First-principles data

compound & space group & case & theory & remark & mean phonon scattering rate at 300 K (0.5 THz) [ns⁻¹] & mean phonon scattering rate at 300 K (1 THz) [ns⁻¹] & mean phonon scattering rate at 300 K (1.5 THz) [ns⁻¹] & mean phonon scattering rate at 300 K (2 THz) [ns⁻¹] \\
\hline
rhombohedral ZnInGaO$_{4}$ & No. 160 & ordered model & HSE06 (partly with r2SCAN force constants) + 3- and 4-phonon and isotope scattering & not checked against measurements; the real, disordered material conducts heat much less well & 1.5 & 7.8 & 21 & 35 \\